We ran DFT-HSE06 on tantalum incorporated on the magnesium sublattice (TaMg) in Mg3CdTe4 (magnesium cadmium telluride) [P-43m] (chemically ordered alloy, elemental reservoirs (Δμi = 0 for all species)) (remark: a hybrid suits this metal reservoir poorly; not checked against measurements) and found that its formation energy with the Fermi level at midgap is 3.53 eV, its most stable charge state with the Fermi level at midgap is 1 e, its E_f(q = +3, EF = E_VBM) is 1.28 eV, its E_f(q = +2, EF = E_VBM) is 1.48 eV, its E_f(q = +1, EF = E_VBM) is 2.15 eV and its E_f(q = 0, EF = E_VBM) is 4.32 eV.
We ran B2GP-PLYP-D3(BJ)//ωB97X-D3(BJ) on the gas-phase dissociative ionization e⁻ + CoCp(C2Me2)(CO) → CoCp(C2Me2)⁺ + CO + 2 e⁻ (C2Me2: 2-butyne) (remark: not checked against measurements; the double hybrid and the other functionals disagree) and found that its thermodynamic threshold energy at 0 K is 8.84 eV.